PBEsol+DMFT run on Hf6TiMoC6N2 (space group Imm2) finished: calculated band gap E_g = 0.00 eV
mBEEF run on Ca2Fe3RuSi2P2 (space group C2) (remark: doubtful: it includes the strain energy of another functional's geometry) finished: alloy formation enthalpy from the I4mm parent compounds CaFe2SiP and CaRu2SiP = 13.89 meV per atom
r2SCAN run on monoclinic AgBaCuO2 (space group C2/c) finished: crystallographic density D_x = 6.475 g/cc, average nearest-neighbor distance ⟨d_NN⟩ = 2.032 Å, length of lattice vector a = 8.204 Å, cell parameter along the b axis = 8.177 Å, c = 6.483 Å, lattice angle β of the conventional cell = 126.5 degrees
HSEsol run on monoclinic Ba2Mg3O6Sr (space group C2) finished: isotropic aggregate V_S = 3.075 km/s, θ_D from elastic constants = 406.4 K